Calculated properties

The reaction BuPO3H2 → O2P(OH)Bu* + H* (by O-H scission; BuPO3H2 = butylphosphonic acid) on clean (0001) facet of Ru (1.01 nm² supercell) was studied in r2SCAN+rVV10 (remark: not checked against measurements), where its reaction energy to the adsorbed products, relative to the separated reactants equals -2.90 eV.
Within RPBE//rev-vdW-DF2, the elementary step Al(CH3)Br* + * → Al(CH3)* + Br* on W(110) (remark: this method puts whole depositions too far uphill; a bond is so stretched that an adsorbate may be little more than its pieces) is found to have a reaction energy for separately adsorbed reactants and products of -0.40 eV.